Hf3S5Te, Bi substituting for Te in a sheet, 1 in 4
functional: HSE06
calculated occupied-unoccupied gap: 0.453 eV
total spin magnetic moment of the cell: 1 μ_B
highest spin moment of any atom: 0.310 μ_B

monoclinic CoNiSi<sub>2</sub> (100) surface (space group P2<sub>1</sub>, No. 4), 8.8 Å film
functional: LDA
density of states within about 0.2 eV of the Fermi energy: 0.560 states/eV per atom

trigonal ordered WS<sub>0.5</sub>Se<sub>1.5</sub> (space group P3m1, No. 156), neutral W vacancy (next to 3 S and 3 Se), 24-atom cell
functional: PBE+D3(BJ)
remark: doubtful
total spin magnetic moment of the cell: 0.375 μ_B
highest spin moment of any atom: 0.059 μ_B

monoclinic ordered In<sub>0.8</sub>Ga<sub>0.2</sub>Te (space group C2/m, No. 12)
functional: MACE-MPA-0 (machine-learned potential)
ΔE<sub>f</sub>: -0.31 eV atom⁻¹